tetragonal Zn4Mg5(100) (I4/mmm), 4.4 Å film by BEEF-vdW → average DOS within approximately ±0.2 eV of the Fermi level 0.497 states/eV per atom
tetragonal MnCaAsH(100) (P4/nmm), 3.8 Å film by PBEsol+SOC (remark: doubtful: the k-mesh, or the interpolation on it, may be too coarse) → average DOS within approximately ±0.2 eV of the Fermi level 0.613 states/eV per atom